{"formula": "a free-standing (110) film of 6 cation layers cut from tetragonal (P42/nmc) HfO2", "case": "indexed on a 3.6 × 3.6 × 5.2 Å cell, with 1 × (O replaced by NH) on each face per 26 Å² cell", "xc": "LDA on r2SCAN+rVV10 geometries", "remark": "not checked against measurements; the film left that phase as it relaxed, and what it became depends on the search; sensitive to the arrangement of H", "magnitude of the vacuum potential step across the slab [eV]": 0.00}
{"formula": "free-standing (100) slab of monoclinic (P21/c) Hf0.5Zr0.5O2 with 6 cation layers", "case": "interleaved Hf and Zr planes, top and bottom surfaces each with 2 HCl adsorbed per 27 Å² cell", "xc": "HSE06 on r2SCAN+rVV10 geometries", "remark": "not checked against measurements; sensitive to the arrangement of H", "magnitude of the vacuum potential step across the slab [eV]": 0.00, "ionisation energy change ΔIE from the bare film (bulk band-edge reference, two-face average) [eV]": 0.83}
{"formula": "free-standing (-101) slab of monoclinic (P21/c) ZrO2 with 8 cation layers", "case": "double-sided H2O adsorption, 2 per side per 35 Å² cell", "xc": "r2SCAN+rVV10", "remark": "not checked against measurements; sensitive to the arrangement of H", "magnitude of the vacuum potential step across the slab [eV]": 0.00, "ionisation energy change ΔIE from the bare film (bulk band-edge reference, two-face average) [eV]": -0.08}